Rb10Ca2O7 (space group P1) by DFT (r2SCAN) => density 3.73 g/cm³, cohesive energy 3.11 eV/atom
Au3Sn2Si3P6 (space group I-43m) by DFT (r2SCAN) => density 6.60 g/cm³, energy above competing phases 7 meV/atom, cohesive energy 3.81 eV/atom